Simulation summary

Crystal & Space group & System & Theory & Remark & Dissociation barrier of adsorbed N$_2$ (RPBE) [eV] & Dissociative adsorption barrier of gas-phase N$_2$ (RPBE) [eV] & RPBE dissociative adsorption energy of N$_2$ (adjacent fragments) [eV] & RPBE transition-state energy for N$_2$ dissociation [eV] \\
\hline
Ba$_6$Mg$_{23}$ intermetallic & Fm-3m, #225 & (100) slab & RPBE & on the Ba4Mg3 side of (100), next to Ba and Mg & 1.49 & 0.37 & -1.51 & 0.372 \\